First-principles data

crystal & space group & case & method & remark & substitution energy [eV] \\
\hline
Ge3Si & No. 10 & point defect P_Ge (next to 3 Ge and 1 Si), 1 in 24 & r2SCAN & - & 0.46 \\
PtK2C2 & No. 164 & point defect Au_Pt, 1 in 6 & r2SCAN & doubtful & 1.04 \\
In4GaAlN6 & P3m1 & S substituting for N (site 4 of 6), 1 in 18 & MACE-MPA-0+D3(BJ) (machine-learned potential) & - & 0.60 \\
2H-SnS2 & P-3m1 & Sb substituting for Sn, 1 in 9 & PBE & doubtful: it includes the strain energy of another functional's geometry & 0.97 \\
MgGaInO4 & No. 160 & point defect Cd_In, 1 in 4 & PET-OMat-S+D3(BJ) (machine-learned potential) & - & 2.75 \\
AlGa & No. 166 & point defect Sn_Al, 1 in 16 & LDA & doubtful: it includes the strain energy of another functional's geometry & 0.61 \\
WNbS3Te & No. 156 & point defect Bi_Te, under +0.8% of biaxial strain in the (0001) plane (on the ordered crystal's own axes), 1 in 4 & MACE-MPA-0 (machine-learned potential) & doubtful: it includes the strain energy of another functional's geometry & 0.74 \\
InAlTe3 & R-3 & Pb substituting for Al, 1 in 6 & rev-vdW-DF2 & doubtful: it includes the strain energy of another functional's geometry & 1.25 \\
Al2GaInO6 & No. 164 & point defect Sn_Al, 1 in 8 & PET-OMat-S (machine-learned potential) & - & 5.23 \\
Ti2ZrHfSi8 & No. 8 & point defect As_Si (site 5 of 6), 1 in 16 & LDA & doubtful: it includes the strain energy of another functional's geometry & 0.71 \\
WGeSi & No. 107 & point defect Sn_Ge, 1 in 9 & PBEsol & - & 1.20 \\
SnSi2Ge3 & No. 156 & point defect Sb_Ge (next to 1 Ge and 3 Sn), 1 in 12 & PET-MAD-S 1.6 (machine-learned potential) & - & 0.55 \\
CuAl & No. 166 & point defect Cd_Al, 1 in 16 & r2SCAN & doubtful: it includes the strain energy of another functional's geometry & 0.91 \\
In2CO & P3m1 & N substituting for O, 1 in 9 & MACE-MPA-0 (machine-learned potential) & - & 2.92 \\
TaCu2LaBa2O8 & No. 123 & point defect Ga_Cu, 1 in 4 & MACE-MPA-0 (machine-learned potential) & - & -2.56 \\
BiSbSeTe2 & No. 8 & point defect I_Se (3-fold site), 1 in 6 & r2SCAN+D4 & doubtful: it includes the strain energy of another functional's geometry & 0.02 \\
Al2InP2As & No. 156 & point defect Te_As, 1 in 9 & MACE-MPA-0 (machine-learned potential) & - & 0.23 \\
B20 CoSi & P213 & Pt substituting for Co, 1 in 16 & MACE-MPA-0 (machine-learned potential) & - & 0.77 \\
GeSi3 & No. 156 & point defect P_Si (next to 1 Ge and 3 Si), 1 in 27 & PBEsol & doubtful & 0.19 \\
Mg2SiO4 & Fd-3m & Sb substituting for Si, 1 in 4 & SevenNet-0 (machine-learned potential) & - & 5.11 \\
Cd2GeSiO6 & R3 & Ga substituting for Si, 1 in 4 & LDA & doubtful: it includes the strain energy of another functional's geometry & 4.62 \\
half-Heusler hafnium nickel tin & - & point defect Al_Sn, 1 in 8 & RPBE & doubtful: it includes the strain energy of another functional's geometry & 0.47 \\
HfCo2Si2 & No. 139 & point defect Ni_Co, 1 in 10 & PBEsol & - & 0.13 \\
Ge2Si & No. 119 & point defect Bi_Ge (next to 4 Ge), 1 in 20 & PBEsol & - & 1.29 \\